DFT results

OFR2 predicts that a neutral La vacancy (site 1 of 3) in La7Ir3 in P63mc (40-atom cell) has a D(E) averaged from about 0.4 eV below to about 0.4 eV above EF of 1.081 states/eV per atom.